With r2SCAN+U, we obtain for GeLi4NiO6 in #5 an electron band mass of 3.50 m0.
With r2SCAN+rVV10, we obtain for CsI2 in #12 an electron band mass of 0.51 m0.
Calculations on NiO4PdSr in #74 with r2SCAN+U yield an electron band mass of 0.92 m0.
With r2SCAN+U, we obtain for sodium uranate(V) in #161 an electron band mass of 3.60 m0.
Calculations on F6NaRb2Tl in #225 with r2SCAN yield an electron band mass of 0.79 m0.
Calculations on C11H15N3O5 in #2 with r2SCAN+rVV10 yield an electron band mass of 4.50 m0.
Calculations on C14H10Cl4 in #4 with r2SCAN+rVV10 yield an electron band mass of 5.10 m0.
With r2SCAN, we obtain for H6LiRbSi in #149 an electron band mass of 0.48 m0.
With r2SCAN, we obtain for germanium(IV) oxide in #33 an electron band mass of 0.48 m0.
Calculations on MnO12Re2Sr4 in #166 with r2SCAN+U yield an electron band mass of 2.00 m0.
Calculations on MoO8W2Y in #13 with r2SCAN+U yield an electron band mass of 4.80 m0.
Calculations on C2H18MgN2O12S2 in P-1 with r2SCAN+rVV10 yield an electron band mass of 0.87 m0.
With r2SCAN+rVV10, we obtain for GeSc2Se4 in #227 an electron band mass of 0.66 m0.
Calculations on GeSr3Te4 in #31 with r2SCAN+rVV10 yield an electron band mass of 0.38 m0.
Calculations on BaCaCuF7 in P21/c with r2SCAN yield an electron band mass of 32.00 m0.
With r2SCAN+U+rVV10, we obtain for PbVI4 in C2/m an electron band mass of 1.60 m0.
With r2SCAN+rVV10, we obtain for Rb2S2SeZr in #63 an electron band mass of 0.81 m0.
Calculations on AgGaO4Zn2 in #121 with r2SCAN yield an electron band mass of 0.20 m0.
Calculations on RbSb3Se5 in #14 with r2SCAN+rVV10 yield an electron band mass of 0.56 m0.
Calculations on NH4In(C2O4)2·2H2O in P6222 with r2SCAN+rVV10 yield an electron band mass of 11.00 m0.
With r2SCAN+U, we obtain for FeNa3O6Pd2 in #2 an electron band mass of 4.30 m0.
With r2SCAN, we obtain for KSb3O4Br2 in Amm2 an electron band mass of 0.62 m0.
With r2SCAN+rVV10, we obtain for TlSr2LaS4 in P2/m an electron band mass of 0.59 m0.
With r2SCAN+rVV10, we obtain for AgBrOPb in #129 an electron band mass of 0.29 m0.
Calculations on CdO7Rb4Si2 in #2 with r2SCAN yield an electron band mass of 0.56 m0.
Calculations on B2BaNaO6Sc in #148 with r2SCAN yield an electron band mass of 2.30 m0.
Calculations on Ca2ThSi8O20 in I422 with r2SCAN yield an electron band mass of 0.55 m0.
With r2SCAN+U, we obtain for Ca3Fe2Ga2O10 in Pc an electron band mass of 0.93 m0.
With r2SCAN+U, we obtain for nickelpicromerite (K2Ni(SO4)2·6H2O) an electron band mass of 47.00 m0.
Calculations on LiRbSe4Y2 in #63 with r2SCAN+rVV10 yield an electron band mass of 0.55 m0.
Calculations on cubic double perovskite barium magnesium tungstate with r2SCAN yield an electron band mass of 1.20 m0.
Calculations on TlBaBr3 in Cmcm with r2SCAN+rVV10 yield an electron band mass of 0.61 m0.